crystal; symmetry; system; theory; result; lab value
orthorhombic In4AsP2Te; Cmmm; -; DFT (PBEsol); "density of states within about 0.2 eV of the Fermi level 0.404 states/eV per atom; shear modulus (Hill average) 35.92 GPa; Young's modulus (Hill average) 92.24 GPa; Poisson's ratio (Hill average) 0.284; longitudinal speed of sound in a polycrystal 4.266 km/s; transverse speed of sound in a polycrystal 2.344 km/s"; -
cubic MgYInCu; F-43m; using the MgYAgCu cell parameters; LAK; "density of states within about 0.2 eV of the Fermi level 0.310 states/eV per atom; mean Fermi velocity 8.388 10⁵ m/s"; -
orthorhombic ScSn; Cmcm; -; r²SCAN+D3(BJ)-ATM; "density of states within about 0.2 eV of the Fermi level 0.548 states/eV per atom; mean Fermi velocity 4.533 10⁵ m/s; Drude plasma energy (mean over directions) 3.670 eV; resistivity times mean free path, ρλ (mean over directions) 17.84 10⁻¹⁶ Ω m²"; -
monoclinic PtNbSe4; P2/m; using the ZrNbSe4 cell parameters; HSE06+D3(BJ); density of states within about 0.2 eV of the Fermi level 0.419 states/eV per atom; -
B19 WIr; Pmma; ε_biax = -1.5% in the (100) plane; DFT (PBEsol); "density of states within about 0.2 eV of the Fermi level 0.585 states/eV per atom; mean Fermi velocity 6.135 10⁵ m/s; energy relative to the unstrained cell 15.66 meV/atom; mean in-plane stress, positive in tension -12.07 GPa"; -
trigonal ordered PtS1.5Te0.5; P3m1; -; rVV10; "density of states within about 0.2 eV of the Fermi level 0.229 states/eV per atom; shear modulus (Hill average) 30.97 GPa; Young's modulus (Hill average) 77.49 GPa; elastic constant C11 164.2 GPa; elastic constant C12 52.39 GPa; elastic constant C13 34.99 GPa"; -
tetragonal WRu2Ni; P4/mmm; -; HSE03; "density of states within about 0.2 eV of the Fermi level 0.375 states/eV per atom; mean Fermi velocity 6.615 10⁵ m/s"; -
trigonal Ca2LuS3; P-3m1; -; DFT (PBEsol); "density of states within about 0.2 eV of the Fermi level 0.205 states/eV per atom; shear modulus (Hill average) 51.21 GPa; Young's modulus (Hill average) 125.4 GPa; elastic constant C11 140.7 GPa; elastic constant C12 35.74 GPa; elastic constant C13 50.18 GPa"; -
tetragonal Y2FeZnC; P4/mmm; uniaxial strain ε = +3.6% along [110]; DFT (r2SCAN); "density of states within about 0.2 eV of the Fermi level 0.420 states/eV per atom; energy relative to the unstrained cell 8.129 meV/atom; uniaxial stress, positive in tension 4.063 GPa"; -
RuB2; Pmmn; +2.25% shear strain between [001] and [100]; hybrid DFT (HSE06); "density of states within about 0.2 eV of the Fermi level 0.119 states/eV per atom; energy relative to the unstrained cell 1.662 meV/atom; shear stress 2.654 GPa"; -
trigonal Ir2NiSi6; P-3m1; using the Co2NiSi6 cell parameters; hybrid DFT (HSE06); density of states within about 0.2 eV of the Fermi level 0.155 states/eV per atom; -
tetragonal CaLa2Zn; P4/mmm; ε_biax = -0.8% in the (100) plane; MS-PBEl; "density of states within about 0.2 eV of the Fermi level 1.056 states/eV per atom; mean Fermi velocity 2.469 10⁵ m/s; energy relative to the unstrained cell 0.917 meV/atom; mean in-plane stress, positive in tension -0.446 GPa"; -
cubic La3Ge; Pm-3m; -; WC; density of states within about 0.2 eV of the Fermi level 1.220 states/eV per atom; -
alpha′-CoFe; -; -; DFT (r2SCAN); "density of states within about 0.2 eV of the Fermi level 0.341 states/eV per atom; mean Fermi velocity 6.675 10⁵ m/s; spin polarisation near the Fermi level -24.78 %; largest spin moment on one atom 3.103 μB"; ordered moment 2.9 μB (for Fe, ordered alloy, neutron diffraction and magnetometer)
tetragonal Ag2IrNiCu2Al2; P-4m2; -; DFT (PBEsol); density of states within about 0.2 eV of the Fermi level 0.347 states/eV per atom; -
monoclinic Tl7Sn3; C2/m; -; hybrid DFT (HSE06); density of states within about 0.2 eV of the Fermi level 0.381 states/eV per atom; -
orthorhombic Ta3W4Ru; Pmm2; -; WC; density of states within about 0.2 eV of the Fermi level 0.743 states/eV per atom; -
orthorhombic ordered BaSn0.5Ge0.5; Amm2; -; r²SCAN+SOC; "density of states within about 0.2 eV of the Fermi level 0.303 states/eV per atom; mean Fermi velocity 3.099 10⁵ m/s"; -
tetragonal LaNiSb2; P4/nmm; +1% (110) biaxial strain, out-of-plane dimension fixed; DFT (PBEsol); "density of states within about 0.2 eV of the Fermi level 0.672 states/eV per atom; energy relative to the unstrained cell 2.448 meV/atom; mean in-plane stress, positive in tension 1.618 GPa"; -
tetragonal BaZnAgGe2; I-4m2; -; DFT (r2SCAN); "density of states within about 0.2 eV of the Fermi level 0.276 states/eV per atom; Drude plasma energy (mean over directions) 4.485 eV; Drude plasma energy (in the basal plane) 4.611 eV; Drude plasma energy (along c) 4.223 eV; resistivity times mean free path, ρλ (mean over directions) 19.45 10⁻¹⁶ Ω m²; resistivity times mean free path, ρλ (in the basal plane) 18.78 10⁻¹⁶ Ω m²"; -
tetragonal Ta2WRu2; I4mm; using the Ta2WMo2 cell parameters; DFT (r2SCAN); "density of states within about 0.2 eV of the Fermi level 1.294 states/eV per atom; Drude plasma energy (mean over directions) 3.803 eV; Drude plasma energy (in the basal plane) 3.909 eV; Drude plasma energy (along c) 3.581 eV; resistivity times mean free path, ρλ (mean over directions) 9.165 10⁻¹⁶ Ω m²; resistivity times mean free path, ρλ (in the basal plane) 8.695 10⁻¹⁶ Ω m²"; -
Zr2AsP; R3m; -; WC; "density of states within about 0.2 eV of the Fermi level 0.188 states/eV per atom; mean Fermi velocity 3.454 10⁵ m/s"; -
monoclinic molybdenum diphosphide; C2/m; -; r²SCAN+SOC; density of states within about 0.2 eV of the Fermi level 0.224 states/eV per atom; -
tetragonal TiWCu2Ge4; P4mm; -; r²SCAN-L; density of states within about 0.2 eV of the Fermi level 0.313 states/eV per atom; -
orthorhombic Nb5Pb3; Cmmm; -; vdW-DF3-opt1; density of states within about 0.2 eV of the Fermi level 0.739 states/eV per atom; -
monoclinic BaPd2Sn2; C2/m; -; optB88-vdW; density of states within about 0.2 eV of the Fermi level 0.546 states/eV per atom; -
tetragonal NbPd4; I4/m; ε_biax = -0.5% in the (001) plane; DFT (PBEsol); "density of states within about 0.2 eV of the Fermi level 0.791 states/eV per atom; energy relative to the unstrained cell 0.553 meV/atom; mean in-plane stress, positive in tension -1.115 GPa"; -
tetragonal LaNi4Zn2; I4/mmm; -; HSE12+SOC; density of states within about 0.2 eV of the Fermi level 0.371 states/eV per atom; -
monoclinic Ti2Mo2C3; C2/m; +2.25% (001) biaxial strain, out-of-plane dimension fixed; DFT (LDA); density of states within about 0.2 eV of the Fermi level 0.426 states/eV per atom; -
tetragonal Rb2PdF5; P4/mmm; ε_biax = +2.4% in the (100) plane; MS0; density of states within about 0.2 eV of the Fermi level 0.071 states/eV per atom; -
trigonal Ta5W; P-3m1; -; hybrid DFT (HSE06); density of states within about 0.2 eV of the Fermi level 0.816 states/eV per atom; -
cubic NbRu2Ga; Fm-3m; using the VRu2Ga cell parameters; DFT (r2SCAN); density of states within about 0.2 eV of the Fermi level 0.053 states/eV per atom; -